At the r2SCAN level, an O atom (bonded to 1 Ga and 2 Zn at 1.80 to 1.98 Å) in a-InGaZnO$_{4}$ (cooling rate 3 K/ps) (defect-free, quenched sample 7) (remark: such values missed their lab check; a learned potential made the glass) shows a ¹⁷O QCC (C_Q) of 5.41 MHz and a quadrupolar asymmetry parameter η$_{Q}$ of 0.24.